Calculated properties

[evGW0@PBEsol] Cd₅S₂SeTe₂ [Cm, No. 8], neutral Se-on-S antisite (Se_S) (site 1 of 2), 30-atom cell: computed largest gap near E_F = 0.953 eV, computed occupied-unoccupied gap = 0.953 eV
[OFR2] Pt₄AgTe₈ [I4̄m2, No. 119], Se incorporated on the Te sublattice (Se_Te) (4-fold site), 1 in 16: density of states within about 0.4 eV of the Fermi energy = 0.412 states/eV per atom
[GW (G0W0@r²SCAN)] SrO₂(100) surface [Cmcm, No. 63], 5.2 Å film (remark: doubtful): computed minimum direct band gap = 5.499 eV
[HSE06] Cu2SiTe3 [Cc], (010) surface, 12.5 Å film: conduction band minimum below the vacuum level = 5.0 eV
[r2SCAN] Ca₂BiSb(112̄0) surface [R3m, No. 160], 4.9 Å film: conduction band minimum below the vacuum level = 3.5 eV
[HSE06] RhPd₃As₈(0001) surface [R3̄, No. 148], 6.9 Å film (remark: doubtful: the cells may differ in a second way, such as a distortion that only some of them made, so their differences needn't come from the stated change): workfunction = 4.9 eV
[PET-OMAD-S (machine-learned potential)] Rb2CdSnTe4 [I-42m]: enthalpy of formation = -0.6 eV atom⁻¹
[PBEsol] PdSeO₃, H incorporated on the O sublattice (H_O) (3-fold site) in a sheet, 1 in 18 (remark: doubtful): workfunction = 4.9 eV
[LDA] Au8Al [I4/mmm], (101) surface, 14.4 Å film: density of states within about 0.2 eV of the Fermi energy = 0.345 states/eV per atom
[PBEsol] HfZrSbAs [P6₃mc, No. 186], Ti incorporated on the Zr sublattice (Ti_Zr), 1 in 8: substitution energy = 0.6 eV
[HSE12s] Ga₃BN₂P₂ [P3m1, No. 156], neutral B monovacancy (V_B), 32-atom cell: density of states within about 0.4 eV of the Fermi energy = 0.091 states/eV per atom
[r2SCAN] Y4Ir4Ga [C2/m], neutral Ga-on-Ir antisite (10-fold site), 27-atom cell: density of states within about 0.4 eV of the Fermi energy = 0.577 states/eV per atom
[PBEsol] Sc₂BiSe [R3m, No. 160]: enthalpy of formation = -1.1 eV atom⁻¹
[HSE06] MgCd₂STe₂ [P3m1, No. 156]: computed energy band gap = 1.3 eV
[vdW-DF2] Sr2IrPt3Ge4 [C222]: density of states within about 0.4 eV of the Fermi energy = 0.470 states/eV per atom
[LDA] CaAu₂AgZn₂(112̄0) surface [P3̄m1, No. 164], 8.9 Å film (remark: doubtful): density of states within about 0.2 eV of the Fermi energy = 0.413 states/eV per atom
[r2SCAN] Au₂SnBi, (001) surface slab, about 8 Å thick ({10-10} on the underlying hexagonal axes): computed energy band gap = 0.0 eV
[HSE06] La3GeS2 [P-3m1], (11-20) surface, 4.2 Å film (remark: doubtful: it includes the strain energy of another functional's geometry): specific surface energy = 1.0 J m⁻²
[MS2] LiSnBr₃(010) surface [P2₁/m, No. 11], 8.6 Å film (remark: doubtful: it includes the strain energy of another functional's geometry): specific surface energy = 0.1 J m⁻²
[HSE06] Ca₂SnO₄ [Pbam, No. 55], Si incorporated on the Sn sublattice (Si_Sn), 1 in 4: a = 5.700 Å, b = 9.597 Å, unit-cell edge length c = 3.203 Å, average bond length at the dopant site (6 nearest neighbors) = 1.881 Å, relative change in volume per atom = -3.853 %
[r²SCAN0+SOC] Ga₄SnSb₂Te [I4̄2m, No. 121], Al incorporated on the Ga sublattice (Al_Ga), 1 in 16: computed largest gap near E_F = 1.312 eV, computed occupied-unoccupied gap = 1.312 eV
[HSE06] beta-PbO₂(100) surface [P4₂/mnm, No. 136], 7.5 Å film: conduction band minimum below the vacuum level = 7.1 eV
[PET-OMAD-S+D3(BJ) (machine-learned potential)] Cd3ZnS3Te [R3m], Cl substituting for Te, 1 in 4: substitution energy = -0.7 eV
[EAM (force field)] Pt₄Ni₅ [C2/m, No. 12]: minimum optical phonon frequency ω_min at the Γ point (imaginary modes negative) = 63.15 cm⁻¹